Simulation summary

Task: estimate the DFT-r2SCAN result for PtTc₃ in P6₃/mmc, hexagonal.
Answer: field gradient Vzz (Pt) -3.82 ×10²¹ V/m² and field gradient's asymmetry (Pt) 0.00

Task: estimate the evGW0 result for pseudobrookite Ti₂MgO₅ (using the r²SCAN-relaxed structure).
Answer: computed least direct gap 5.26 eV
In experiments on Ti2MgO5 (Cmcm), the band gap is 3.6 eV (298 K).

Task: estimate the r2SCAN+U+rVV10 result for PdNiI₄ in C2/m, monoclinic.
Answer: net moment 0.0 μB/atom

Q: What does DFT-r2SCAN give for 193Ir Mössbauer spectroscopy of Ga₃Ir₄V in I4/mmm, tetragonal?
A: The quadrupole splitting (Ir) is 2.32 mm/s, the field gradient Vzz (Ir) is 14.3 ×10²¹ V/m² and the field gradient's asymmetry (Ir) is 0.56.

Q: What does r2SCAN with HSE06 band edges give for Hf-site Ni in orthorhombic-I HfO₂ in Pbca, orthorhombic (under the most favorable growth conditions for the defect) (remark: further charges may be stable)?
A: The formation energy with Fermi level at valence band top (charge +4) is -0.41 eV, the formation energy with Fermi level at valence band top (charge +3) is 0.13 eV, the formation energy with Fermi level at valence band top (charge +2) is 0.84 eV, the formation energy with Fermi level at valence band top (charge +1) is 2.31 eV, the formation energy with Fermi level at valence band top (charge 0) is 3.07 eV and the formation energy with Fermi level at valence band top (charge -1) is 4.53 eV.

Q: What does r2SCAN with spin–orbit coupling give for YMnB in P4/nmm?
A: The orbital moments (spins along c, Y) is 0.003 μB, the orbital moments (spins along c, Mn) is 0.015 μB, the orbital moments (spins along a, Y) is 0.002 μB and the orbital moments (spins along a, Mn) is 0.003 μB.

Task: estimate the r2SCAN0 result for Ti₄O₇ in P1̄, triclinic.
Answer: energy of formation -3.4 eV/atom
In experiments on Ti4O7 (P-1), the formation enthalpy is -3389.6 kJ/mol (298 K).

Q: What does r2SCAN with spin–orbit coupling give for MnPd3Zn12 in P4/mmm?
A: The magnetic anisotropy constant is 0.062 MJ/m³ and the magnetic anisotropy energy is 0.086 meV per magnetic atom.